Calculated properties

Task: estimate the r2SCAN result for K₃PaTa₂O₉ (P-3m1).
Answer: energy separation between the two highest valence bands 0.00 eV

Q: What does r2SCAN give for YMoN₃ (Cmcm)?
A: The energy separation between the two highest valence bands is 0.37 eV.

Q: What does r2SCAN give for SrAg₂TiS₄ (I222)?
A: The energy separation between the two highest valence bands is 1.76 eV.

Q: What does r2SCAN give for TmTiO₃Cl (C2/m)?
A: The energy separation between the two highest valence bands is 0.05 eV.